Computed values

Q: What does DFT (PBEsol) give for the neutral Zr_i defect in Pd5ZrAs (P4/mmm) (28-atom cell)?
A: The N(E) within ~0.4 eV of E_F is 0.521 states/eV per atom.